Calculated properties

DFT (PBEsol) gives trigonal MgCdHg4Te6 (space group P3m1) ((0001) biaxial strain, ε = +1.5%) an atomic volume of 35 Å3/atom.
DFT (r2SCAN) predicts that TiNi5 (space group Cmmm) (-3% uniaxial strain along [001], other dimensions held) has a lowest Γ-point phonon frequency excluding acoustic modes (imaginary reported as negative) of 182.2 cm⁻¹.
DFT (PBEsol) gives orthorhombic Rb2MgO2 (space group Ibam) a bulk modulus of 42 GPa.
hybrid DFT (HSE06) predicts that RbBaSb (space group F-43m) (remark: doubtful) has a hole effective mass (harmonic mean over directions) of 1.065 m_e.